Computed values

With SOGGA, we obtain for neutral interstitial carbon in tetragonal MnPd8 (space group I4/mmm) (27-atom cell, Mn-rich growth conditions) (remark: doubtful: it includes the strain energy of another functional's geometry) a formation energy of 0.57 eV.